Computed values

Formula & Space group & System & Theory & Result \\
\hline
NbRhCa$_2$O$_6$ (010) & P2$_1$/c & outermost layer half a layer of O, subsurface half a layer of O, Ca, O, RhNb, O, Ca, 2 O, 2 O and Ca & r2SCAN & filled surface-state position with respect to the VB maximum 0.33 eV; unoccupied surface-state depth (E$_c$ − E$_{ss}$) 0.59 eV; average surface stress (f$_{xx}$ + f$_{yy}$)/2 (positive in tension) -1.0 N/m \\
Ta2MoO6 & C2/m & (310) surface, ending in Mo over O (out of TaO), O, O, Ta (out of TaO) and O & r2SCAN & filled surface-state position with respect to the VB maximum 0.17 eV; average surface stress (f$_{xx}$ + f$_{yy}$)/2 (positive in tension) -1.7 N/m \\
andalusite (Al$_2$SiO$_5$) & - & (101) surface, outermost layer O, subsurface O and AlSi & r2SCAN & filled surface-state position with respect to the VB maximum 0.22 eV; unoccupied surface-state depth (E$_c$ − E$_{ss}$) 0.44 eV; average surface stress (f$_{xx}$ + f$_{yy}$)/2 (positive in tension) 0.1 N/m \\
BaCaV2O7 & Pnma & (001) surface, ending in O over O and O & r2SCAN & filled surface-state position with respect to the VB maximum 0.40 eV; average surface stress (f$_{xx}$ + f$_{yy}$)/2 (positive in tension) 0.4 N/m \\
La3MnFeS7 & P63 & (11-20) surface, ending in La over LaS2 & r2SCAN & filled surface-state position with respect to the VB maximum 0.18 eV; unoccupied surface-state depth (E$_c$ − E$_{ss}$) 0.45 eV; average surface stress (f$_{xx}$ + f$_{yy}$)/2 (positive in tension) 0.3 N/m \\
FeMg$_2$Na$_2$H$_8$ (110) & Pbam & outermost layer H, subsurface 2 Na & r2SCAN & filled surface-state position with respect to the VB maximum 0.18 eV; average surface stress (f$_{xx}$ + f$_{yy}$)/2 (positive in tension) 0.6 N/m \\
α-CoV2O6 & C2/m & (010) surface, ending in half a plane of CoV2O6 over CoV2O6 & r²SCAN+U & filled surface-state position with respect to the VB maximum 0.21 eV; average surface stress (f$_{xx}$ + f$_{yy}$)/2 (positive in tension) 0.3 N/m \\
PtMgSr$_3$O$_6$ (11$\bar{2}$0) & R$\bar{3}$c & outermost layer 2 Sr, subsurface 2 O & r2SCAN & filled surface-state position with respect to the VB maximum 0.10 eV; unoccupied surface-state depth (E$_c$ − E$_{ss}$) 0.65 eV; average surface stress (f$_{xx}$ + f$_{yy}$)/2 (positive in tension) 1.4 N/m \\
BaCrP$_2$O$_8$ (11$\bar{2}$) & C2/m & outermost layer O, subsurface O and 2 O & r2SCAN & filled surface-state position with respect to the VB maximum 0.17 eV; average surface stress (f$_{xx}$ + f$_{yy}$)/2 (positive in tension) 0.8 N/m \\
Ca2CoIrO6 & P21/c & (010) surface, ending in O over O, pattern: 2 of 2 that end so & r²SCAN+U & filled surface-state position with respect to the VB maximum 0.47 eV; average surface stress (f$_{xx}$ + f$_{yy}$)/2 (positive in tension) 0.3 N/m \\
clinopyroxene CaZnGe2O6 & C2/c & (010) surface, ending in 2 O over Ca & r2SCAN & filled surface-state position with respect to the VB maximum 0.17 eV; average surface stress (f$_{xx}$ + f$_{yy}$)/2 (positive in tension) 1.3 N/m \\
ScGe$_2$TaO$_8$ (100) & I$\bar{4}$m2 & outermost layer O, subsurface O and ScGe$_2$TaO$_4$ & r2SCAN & filled surface-state position with respect to the VB maximum 0.51 eV; unoccupied surface-state depth (E$_c$ − E$_{ss}$) 0.18 eV; average surface stress (f$_{xx}$ + f$_{yy}$)/2 (positive in tension) 3.4 N/m \\